Computed values

Crystal & Space group & Method & Volume [Å³/atom] \\
\hline
Co2ScZn & No. 63 & DFT (PBEsol) & 12.7 \\
ordered Hf0.5Zr0.5As0.5P0.5 & No. 187 & DFT (PBEsol) & 18.6 \\